| formula | symmetry | case | method | remark | ¹⁷⁷Hf Fermi contact hyperfine interaction [MHz] | ¹⁷⁷Hf dipolar HFC A_dip (A∥ = A_iso + 2A_dip) [MHz] |
|---|---|---|---|---|---|---|
| monoclinic HfO2 | P21/c | interstitial Ru, charge -1, spin 1/2, about C1 symmetry, nucleus: Hf with 7 O at 2.04 to 2.24 Å, 4.48 Å from the atom with the most spin | DD-PBE0 on HSE06 geometries | hardly checked against measurements for such a metal; this charge is never the stable one; the isotropic part lacks core polarization | 22.1 | 1.84 |